Computed values

With MACE-MPA-0 (machine-learned potential), we obtain for LaSbSn$_2$ (P4/mmm, no. 123) a formation energy per atom of -0.61 eV per atom.

With BEEF-vdW, we obtain for Mo$_3$N (P6$_3$22, no. 182) a formation energy per atom of -0.15 eV per atom.

With SevenNet-l3i5 (machine-learned potential), we obtain for CHf$_2$S (R-3m, no. 166) a formation energy per atom of -1.33 eV per atom.

Calculations on PbGeAs2 (I-42d) with PET-MAD-S 1.6 (machine-learned potential) (remark: doubtful: it relaxed to a cell whose proportions differ from the given one's by over 8%) yield a formation energy per atom of 0.07 eV per atom.

Calculations on Al$_3$N$_4$Y (I-42m, no. 121) with DFT (r2SCAN) yield a formation energy per atom of -1.48 eV per atom.

Calculations on Hf3VN4 (Pmm2) with WC (remark: doubtful: it includes the strain energy of another functional's geometry) yield a formation energy per atom of -1.59 eV per atom.

With r2SCAN+rVV10, we obtain for Ge$_2$SSe$_2$Te (P3m1, no. 156) a formation energy per atom of -0.12 eV per atom.

Calculations on Ag$_2$GeSSe$_3$Zn (Cm, no. 8) with DFT (r2SCAN) yield a formation energy per atom of -0.39 eV per atom.

With hybrid DFT (HSE06), we obtain for BeSe$_2$Zn (Pmn2$_1$, no. 31) (remark: doubtful: it includes the strain energy of another functional's geometry) a formation energy per atom of -0.88 eV per atom.

Calculations on CaHfSb (P4/nmm, no. 129) with DFT (r2SCAN) yield a formation energy per atom of -0.80 eV per atom.

Calculations on AgMgO$_4$Sb (I-4, no. 82) with RPA@r2SCAN yield a formation energy per atom of -1.50 eV per atom.

Calculations on Cs2Ag2TiTe4 (C222) with DFT (r2SCAN) yield a formation energy per atom of -0.89 eV per atom.

With DFT (PBEsol), we obtain for Ba$_3$Sn$_{16}$Sr$_5$ (Pm, no. 6) a formation energy per atom of -0.56 eV per atom.

With PET-OMat-S (machine-learned potential), we obtain for NiPd (Pm-3m, no. 221) a formation energy per atom of 0.06 eV per atom.

With PET-OMat-S (machine-learned potential), we obtain for AsP$_2$RbZn$_4$ (P4/mmm, no. 123) a formation energy per atom of -0.30 eV per atom.

Calculations on Pb$_3$Se$_2$Sn$_3$Te$_4$ (C2/m, no. 12) with DFT (PBEsol) yield a formation energy per atom of -0.37 eV per atom.

Calculations on In$_2$La$_3$Zn (P4/mmm, no. 123) with hybrid DFT (HSE06) yield a formation energy per atom of -0.54 eV per atom.

With PET-MAD-S 1.6 (machine-learned potential), we obtain for Ag$_2$CdI$_4$ (I-42m, no. 121) a formation energy per atom of -0.62 eV per atom.

With hybrid DFT (HSE06), we obtain for Al$_4$AsN$_3$ (Pmm2, no. 25) a formation energy per atom of -0.99 eV per atom.

With DFT-LDA, we obtain for Sc2ZnGeN4 (I-4) a formation energy per atom of -1.24 eV per atom.

With DFT (PBEsol), we obtain for BeSe$_3$TeZn$_3$ (R3m, no. 160) a formation energy per atom of -0.56 eV per atom.

Calculations on KPS$_3$ (Immm, no. 71) with vdW-DF3-opt1 yield a formation energy per atom of -0.79 eV per atom.

Calculations on CaAu2P (Cm) with DFT (PBEsol) yield a formation energy per atom of -0.61 eV per atom.

With DFT (r2SCAN), we obtain for AgHgLiSe$_3$SiTe (P1, no. 1) a formation energy per atom of -0.52 eV per atom.

Calculations on AlAu (P6$_3$/mmc, no. 194) with hybrid DFT (HSE06) (remark: doubtful: it includes the strain energy of another functional's geometry) yield a formation energy per atom of -0.31 eV per atom. In the lab, AlAu (phase not stated) shows a formation enthalpy of -77.4 kJ/mol (assumed ordered).

With hybrid DFT (HSE06), we obtain for OsV$_4$W (Cmmm, no. 65) a formation energy per atom of -0.35 eV per atom.

With PBEsol+D3(BJ), we obtain for Mg5CdS3Se3 (Pmm2) a formation energy per atom of -1.30 eV per atom.

Calculations on CuNbRu (I4mm, no. 107) with optB88-vdW yield a formation energy per atom of -0.08 eV per atom.

With DFT (PBEsol), we obtain for YTi3 (Cmcm) a formation energy per atom of 0.21 eV per atom.

With optB88-vdW, we obtain for cubic Pt$_3$Zr a formation energy per atom of -1.07 eV per atom. Experiment gives Pt3Zr (P63/mmc) a formation enthalpy of -552 kJ/mol (298 K).

Calculations on BaSrPtI (P21/m) with hybrid DFT (HSE06) yield a formation energy per atom of -1.26 eV per atom.

Calculations on CMgNiRh$_2$ (P4/mmm, no. 123) with RPA@r2SCAN yield a formation energy per atom of -0.23 eV per atom.